Simulation summary

According to PBEsol, WZrCo2O8 (Amm2) (remark: not the ground state; doubtful: the gap is so narrow that the bands may be crossed or inverted) has a calculated energy gap of 0.10 eV.
According to PBE+D3(BJ), WNbSe4 (P-6m2) (under biaxial strain of +3.6% in the (0001) plane) has a cell parameter a of 3.465 Å, a cell length c of 12.48 Å, a mass per unit volume of 7.583 g/cm³, an avg. NN distance rNN of 2.587 Å, a shortest center-to-vertex distance in the Se coordination polyhedron of 2.573 Å and a longest Se bond length in the first coordination shell of 2.602 Å.
According to LDA, TiSi2C3 (P3m1) has a cell volume per atom of 10.9 Å³ per atom.
At the PET-MAD-S 1.6 (machine-learned potential) level, CoGe2 (Cmce) (under biaxial strain of -0.5% in the (001) plane) shows a cell volume per atom of 13.9 Å³ per atom.